CoPtNi2Al4 (space group P4mm), Mn substituting for Co, 1 in 4; PBEsol; N(E) within ~0.4 eV of EF 0.466 states/eV per atom; degree of spin polarisation around EF 0.76 %